Calculated properties

rhombohedral La₂MgSnO₆ (R-3, no. 148) by DFT-r2SCAN -> calculated band gap 4.99 eV
monoclinic Ta₄MoS₁₀ (Cm, no. 8) by r2SCAN+rVV10 (remark: the magnetic order is undecided) -> net moment 0.13 μB/atom